crystal & system & functional & remark & apparent activation energy relative to the gas-phase reactant [eV] \\
\hline
*N$_2$H$_4$ → *NH$_2$NH + *H on PF$_3$*-precovered Ru(0001), 2.9 PF$_3$* nm⁻² & slab cell with a surface area of 1.02 nm² & r²SCAN+rVV10//rev-vdW-DF2 & the same calculation in rev-vdW-DF2 missed its lab check on clean surfaces' barriers; any barrier to entering the layer is left out & -1.12 \\
reaction Ir(C2H4)2(Cp)* → Ir(C2H4)2* + (Cp)* on Ir(111) precovered with 5.6 NH per nm² & slab cell with a surface area of 1.61 nm² & rev-vdW-DF2 & this method missed its lab check on clean surfaces' barriers; counts from the reactant's rearranged layer; the search may have missed a lower arrangement of the layer; a lower path, on which other bonds change too, may exist; the saddle is mainly another motion than the bond's breaking & 0.90 \\